We ran r²SCAN on CaHf2P3 (space group P-3m1) and found that its rigidity modulus is 74 GPa and its Young's modulus is 179 GPa. When ScNiGa3 intermetallic (space group Pnma, no. 62) is calculated with r²SCAN, the rigidity modulus is 54 GPa and the Young's modulus is 139 GPa. We ran r2SCAN+rVV10 on Ta4CoAs (tantalum cobalt arsenide) (space group P4/mcc, no. 124) and found that its rigidity modulus is 122 GPa and its Young's modulus is 310 GPa. We ran LDA on Pt2Te3 (platinum telluride) (space group R-3m, no. 166) and found that its rigidity modulus is 42 GPa and its Young's modulus is 107 GPa.